formula  case  functional  shortest Co-Ru distance [Å]  Bader charge of the Co solute [e]  expansion normal to the boundary, relative to the clean one [Å]
Co-decorated Σ7 (21-30)[0001] STGB of HCP Ru  substituted for Ru, areal solute concentration 1.64 atoms/nm²  r2SCAN  2.34  0.18  -0.07